Calculated properties

With r2SCAN meta-GGA, we obtain for a W_Hf-Va_O pair in monoclinic HfO2 (P21/c) (3-fold Hf-coordinated O site, mean distance 2.08 Å, total magnetic moment 1 μB for q = +3 and 2 μB for q = +2) (remark: the spin is unsure; the pair isn't bound at some charges; the host also self-traps holes; such energies were too low in their lab check) an E_em^vert (h⁺ capture, initial q = +2) of 1.25 eV and a vertical excitation energy from the VBM to the defect level, initial charge state +3 of 3.17 eV.